We ran r2SCAN on Hf2MgP3 [P-3m1, no. 164] and found that its states at the Fermi level is 0.20 per eV per atom.
We ran r2SCAN+rVV10 shifted to the HSE06 gap on BiS2 [C2/m] and found that its refractive index at 589 nm (perpendicular to the ab plane) is 3.76, its refractive index at 589 nm (along a) is 4.56 and its refractive index at 589 nm (along b) is 4.81.
When Sn3Ag4MgBa2 [P-4m2, no. 115] is calculated with r2SCAN, the nearest neighbours (Ag–Sn) is 2.79 Å, the nearest neighbours (Mg–Ag) is 2.82 Å and the nearest neighbours (Ba–Sn) is 3.64 Å.
We ran r2SCAN on ordered LaIn0.25Al0.75 [R-3m, no. 166] and found that its colour CIELAB (L*) is 81, its colour CIELAB (a*) is -1, its colour CIELAB (b*) is -7 and its colour CIELAB (C*) is 7.
When NaEuGeO4 [Pnma] is calculated with r2SCAN, the electron density of states mass is 11 m_e, the effective density of conduction states at 300 K is 9.3e+20 per cm³, the distance to the next conduction band of its spin is 0.00 eV, the distance to the conduction bottom of the other spin is 3.21 eV, the hole mass is 2.7 m_e and the hole density of states mass is 2.3 m_e.
We ran r2SCAN on AuNi3Zr8 [C222, no. 21] and found that its electrons per atom (filled shells, Zr 4d) is 3.1, its band centre from the Fermi level (filled shells, Zr 4d) is -1.50 eV, its electrons per atom (filled shells, Ni 3d) is 8.8, its band centre from the Fermi level (filled shells, Ni 3d) is -2.30 eV, its electrons per atom (filled shells, Au 5d) is 9.4 and its band centre from the Fermi level (filled shells, Au 5d) is -5.96 eV.
We ran r2SCAN+rVV10 on Cs3SmP2S8 [P21/c] and found that its elastic constant (C44) is 7.8 GPa, its elastic constant (C55) is 7.5 GPa, its elastic constant (C66) is 10.2 GPa, its elastic constant (C15) is -1.2 GPa, its elastic constant (C25) is -1.3 GPa and its elastic constant (C35) is 0.1 GPa.
When WZn2MgO6 [R3, no. 146] is calculated with r2SCAN, the electron effective mass is 1.80 m_e.
We ran r2SCAN on the Mössbauer hyperfine parameters of 119Sn in VSnCaF6 [P-31c, no. 163] and found that its isomer shift against CaSnO3 or SnO2 (Sn) is 4.58 mm/s, its quadrupole splitting (Sn) is -0.03 mm/s, its field gradient Vzz (Sn) is 0.37 ×10²¹ V/m² and its field gradient's asymmetry (Sn) is 0.00.
When C8H5ClN2O2 [P21/c, no. 14] is calculated with r2SCAN+rVV10 shifted to the HSE06 gap, the refractive index at 589 nm (at 16° from a) is 1.62, the refractive index at 589 nm (along b) is 2.06 and the refractive index at 589 nm (at 20° from c) is 2.23.
We ran HSE06 on Pa2K2S5 [Cmce, no. 64] and found that its theoretical band gap is 0.74 eV.
When ordered CdTe0.5S0.5 [P3m1, no. 156] is calculated with r2SCAN+rVV10, the electrons per atom (filled shells, S 3p) is 5.2 and the band centre from the valence band top (filled shells, S 3p) is -2.97 eV.
We ran r2SCAN+rVV10 on InSrTl2Cl5 [Cmc21, no. 36] and found that its volume is 34.3 Å³/atom.
We ran r2SCAN on PtAsO4 [I41md, no. 109] and found that its shear modulus is 68.4 GPa, its Young's modulus is 184 GPa, its Poisson ratio is 0.35, its density is 8.55 g/cm³, its hydrostatic bulk modulus is 194 GPa and its universal anisotropy index is 2.3.
When UMn2Na2Se6 [C2/m, no. 12] is calculated with r2SCAN+rVV10, the mean Bader basin volume (Na) is 9.5 Å³, the mean Bader basin volume (Mn) is 11.9 Å³, the mean Bader basin volume (U) is 19.3 Å³ and the mean Bader basin volume (Se) is 34.1 Å³.
When Co2Ba2Ge2C [P-1, no. 2] is calculated with r2SCAN, the electrons per atom (filled shells, Ba 5p) is 6.0, the band centre from the Fermi level (filled shells, Ba 5p) is -13.59 eV, the electrons per atom (filled shells, Co 3d) is 7.9, the band centre from the Fermi level (filled shells, Co 3d) is -1.94 eV, the electrons per atom (filled shells, Ge 4s) is 1.6 and the band centre from the Fermi level (filled shells, Ge 4s) is -8.43 eV.